Calculated properties

Calculations on H loss from adsorbed Ni(CH₂CHCH₂)₂ to give Ni(CH₂CHCH₂)(CH₂CHCH)* and H* on the Ni/Si termination of NiSi(111) after preadsorption of 1.7 CH₂CHCH₂/nm² (lateral cell area: 1.16 nm²) with r2SCAN+rVV10//rev-vdW-DF2 (remark: the same calculation in rev-vdW-DF2 missed its lab check on clean surfaces' barriers; the layer rearranges into a higher form than its reference, and a lower one may exist; it binds differently on the clean surface) yield an energy of the transition state less that on the clean surface, both relative to the gas of 0.74 eV.
With RPBE//rev-vdW-DF2, we obtain for the reaction CH3CH(CH3)OH* → CH3C(CH3)OH* + H* on Ru(0001) precovered with 2.0 CH2CHCHCH2 per nm² (1.02 nm² cell) an energy of the transition state less that on the clean surface, both relative to the gas of 0.49 eV.
Calculations on surface reaction Mo(CO)₆* → Mo(CO)₅* + CO* over Si-terminated tetragonal MoSi₂(112) pre-covered by 4.8 H atoms per square nanometre (lateral cell area: 1.65 nm²) with RPBE//rev-vdW-DF2 (remark: it binds differently on the clean surface) yield an energy of the transition state less that on the clean surface, both relative to the gas of 0.00 eV.
Calculations on Cl transfer to the surface (Al(CH₃)₂Cl* → Al(CH₃)₂* + Cl*) on the Al-terminated RuAl(100) slab with a preadsorbed O layer of 16.7 atoms nm⁻² (lateral cell area: 1.07 nm²) with RPBE//rev-vdW-DF2 (remark: the layer has a lower arrangement that the search missed; the surface itself rearranges; counts from the reactant's rearranged layer; it binds differently on the clean surface) yield an energy of the transition state less that on the clean surface, both relative to the gas of -0.87 eV.
Calculations on the step SiHCl₃* → SiHCl₂* + Cl* on Cp-precovered CoSi(100) (Co/Si termination, 1.9 Cp nm⁻²) (lateral cell area: 1.56 nm²) with RPBE//rev-vdW-DF2 (remark: DFT didn't follow the whole path; it binds differently on the clean surface; the clean surface's cell may differ in width) yield an energy of the transition state less that on the clean surface, both relative to the gas of 0.66 eV.
Calculations on the elementary step MoO₂Br₂* → MoO₂Br* + Br* on CO-covered Mo(110) with 10.7 preadsorbed CO per nm² (lateral cell area: 1.12 nm²) with optB88-vdW//rev-vdW-DF2 (remark: the same calculation in rev-vdW-DF2 missed its lab check on clean surfaces' barriers; the saddle has no imaginary mode on a rigid slab) yield an energy of the transition state less that on the clean surface, both relative to the gas of 4.54 eV.
With RPBE//rev-vdW-DF2, we obtain for the reaction Co(acac)3* → Co(CH3C(O)CHC(CH2)O)(acac)2* + H* on Si-terminated CoSi2(111) precovered with 2.0 N(CH3)2 per nm² (1.49 nm² cell, acac: acetylacetonate) (remark: it binds differently on the clean surface) an energy of the transition state less that on the clean surface, both relative to the gas of 0.89 eV.
With optB88-vdW//rev-vdW-DF2, we obtain for the dissociation of adsorbed Rh(CH₂CHCH₂)₃ to adsorbed Rh(CH₂CHCH₂)₂ and CH₂CHCH₂ on the Rh(211) surface with NH preadsorbed at a coverage of 7.9 nm⁻² (lateral cell area: 1.78 nm²) (remark: the same calculation in rev-vdW-DF2 missed its lab check on clean surfaces' barriers; the clean surface's value is doubtful) an energy of the transition state less that on the clean surface, both relative to the gas of 2.27 eV.
With r2SCAN+rVV10//rev-vdW-DF2, we obtain for SiHCl₃* → SiHCl₂* + Cl* on C54-TiSi₂(111), Si-terminated, 10.3 Cl nm⁻² precoverage (lateral cell area: 1.36 nm²) (remark: the same calculation in rev-vdW-DF2 missed its lab check on clean surfaces' barriers; the layer has a lower arrangement that the search missed; the surface itself rearranges; counts from the reactant's rearranged layer; the top may be too high, as its layer is in a higher form than the reactant's; may include a further rebuilding of the surface; the clean surface's value is doubtful) an energy of the transition state less that on the clean surface, both relative to the gas of 1.79 eV.
With r2SCAN+rVV10//rev-vdW-DF2, we obtain for Br transfer to the surface (TaBr₅* → TaBr₄* + Br*) on the Al-terminated Al₃Ta(110) slab with a preadsorbed H layer of 17.2 atoms nm⁻² (lateral cell area: 1.4 nm²) (remark: the same calculation in rev-vdW-DF2 missed its lab check on clean surfaces' barriers; the saddle has no imaginary mode on a rigid slab; the surface itself rearranges; the layer rearranges into a higher form than its reference, and a lower one may exist; the search may have missed a lower arrangement of the layer; may include a further rebuilding of the surface; the saddle is mainly another motion than the bond's breaking; it binds differently on the clean surface) an energy of the transition state less that on the clean surface, both relative to the gas of 1.07 eV.
Calculations on *SiH₃N(CH₃)₂ decomposition to *N(CH₃)₂ + *SiH₃ over the Si-terminated (101̄2) facet of NbSi₂ already covered by 6.5 Br adatoms per nm² (lateral cell area: 1.53 nm²) with rev-vdW-DF2 (remark: this method missed its lab check on clean surfaces' barriers; the surface itself rearranges; it binds differently on the clean surface) yield an energy of the transition state less that on the clean surface, both relative to the gas of 2.77 eV.
Calculations on the reaction Pt(CH3)2(CO)2* → Pt(CH3)(CO)2* + CH3* on Si-terminated PtSi(011) (axes b < a < c) precovered with 5.7 Cl per nm² (lateral cell area: 1.58 nm²) with r2SCAN+rVV10//rev-vdW-DF2 (remark: the same calculation in rev-vdW-DF2 missed its lab check on clean surfaces' barriers; it binds differently on the clean surface) yield an energy of the transition state less that on the clean surface, both relative to the gas of 2.78 eV.
With RPBE//rev-vdW-DF2, we obtain for the reaction MoOCl4* → MoOCl3* + Cl* on Si-terminated Mo3Si(110) precovered with 14.8 H per nm² (1.35 nm² cell) (remark: the saddle has no imaginary mode on a rigid slab; the layer rearranges into a higher form than its reference, and a lower one may exist) an energy of the transition state less that on the clean surface, both relative to the gas of 0.66 eV.
With r2SCAN+rVV10//rev-vdW-DF2, we obtain for the reaction H2O2* → 2 OH* on Ir(111) precovered with 7.8 CO per nm² (1.03 nm² cell) (remark: the same calculation in rev-vdW-DF2 missed its lab check on clean surfaces' barriers; the layer rearranges into a higher form than its reference, and a lower one may exist; it binds differently on the clean surface) an energy of the transition state less that on the clean surface, both relative to the gas of 0.20 eV.
With r2SCAN+rVV10//rev-vdW-DF2, we obtain for the reaction Ni(CH2CHCH2)(Cp)* → Ni(cyclo[CCHCHCHCH])(CH2CHCH2)* + H* on Ni-terminated δ-Ni2Si(100) (axes b < a < c) precovered with 7.6 H per nm² (lateral cell area: 1.05 nm²) (remark: the same calculation in rev-vdW-DF2 missed its lab check on clean surfaces' barriers; the layer rearranges into a higher form than its reference, and a lower one may exist; DFT didn't follow the whole path; it binds differently on the clean surface) an energy of the transition state less that on the clean surface, both relative to the gas of 1.19 eV.
Calculations on the reaction Ru(PF3)2* → Ru(PF3)* + PF3* on Ru/Si-terminated CsCl-type RuSi(110) precovered with 6.2 P per nm² (0.97 nm² cell) with optB88-vdW//rev-vdW-DF2 (remark: the same calculation in rev-vdW-DF2 missed its lab check on clean surfaces' barriers; the surface itself rearranges; the layer rearranges into a higher form than its reference, and a lower one may exist; the clean surface was searched harder than the layer; the clean surface's value is doubtful) yield an energy of the transition state less that on the clean surface, both relative to the gas of -0.28 eV.
With RPBE//rev-vdW-DF2, we obtain for the reaction Cu(hfac)(cod)* → Cu(cyclo[CCH2CH2CHCHCH2CH2CH])(hfac)* + H* on Al-terminated θ-CuAl2(001) precovered with 3.8 C2H5 per nm² (1.83 nm² cell, cod: 1,5-cyclooctadiene, hfac: hexafluoroacetylacetonate) (remark: the barrier may be too high, as the path starts above the reactants' lowest state; the surface itself rearranges; the layer rearranges into a higher form than its reference, and a lower one may exist; the clean surface was searched harder than the layer; it binds differently on the clean surface) an energy of the transition state less that on the clean surface, both relative to the gas of 2.45 eV.
Calculations on the elementary step SiH₂I₂* → SiH₂I* + I* on the I-precovered (6.5 per nm²) Si-terminated TaSi₂(101̄2) surface (lateral cell area: 1.53 nm²) with optB88-vdW//rev-vdW-DF2 (remark: the same calculation in rev-vdW-DF2 missed its lab check on clean surfaces' barriers; the barrier may be far too high, as the path may not begin at the reactant's lowest pose; the layer rearranges into a higher form than its reference, and a lower one may exist; the search may have missed a lower arrangement of the layer; it binds differently on the clean surface) yield an energy of the transition state less that on the clean surface, both relative to the gas of 2.66 eV.
Calculations on the reaction Ni(tmeda)Cl2* → NiCl2* + tmeda* on Al/Ni-terminated NiAl(110) precovered with 5.5 C2H5 per nm² (1.64 nm² cell, tmeda: tetramethylethylenediamine) with RPBE//rev-vdW-DF2 (remark: the layer has a lower arrangement that the search missed; the search may have missed a lower arrangement of the layer; the clean surface's value is doubtful; DFT didn't follow the whole path; may be bound too weakly, as this method favours another spin; it binds differently on the clean surface) yield an energy of the transition state less that on the clean surface, both relative to the gas of 1.57 eV.